First-principles data

Rb4SiTe4 (space group P42/nmc) / r2SCAN+rVV10 / bulk modulus B 16 GPa
orthorhombic TiCoB3 (space group Cmcm, #63) / DFT-r2SCAN / mass density 5.66 g cm⁻³ / decomposition energy (negative if stable) 34 meV atom⁻¹ / atomization energy per atom 6.35 eV per atom / electronic DOS g(EF) 0.18 per eV per atom
rhombohedral Tb4HgS2 (space group R-3m, #166) / DFT-r2SCAN / mass density 8.48 g cm⁻³ / decomposition energy (negative if stable) 97 meV atom⁻¹ / electronic DOS g(EF) 0.47 per eV per atom
orthorhombic nickel selenate (NiSeO4) (space group Cmcm, #63) / r2SCAN+U / calculated Eg^dir 3.64 eV / calculated Eg (with SOC) 3.23 eV
cubic Ni16Ti7GeO32 (space group P-43m, #215) / DFT-HSE06 / calculated band gap 4.30 eV
tetragonal La4Zn2O (space group I4/mmm, #139) / DFT-r2SCAN / average volume per atom 27.0 Å³ per atom
spinel tin nitride (space group Fd-3m, #227) / DFT-HSE06 / average volume per atom 13.0 Å³ per atom
rhombohedral ScInTe2 (space group R-3m, #166) / DFT-r2SCAN / bulk modulus B 34 GPa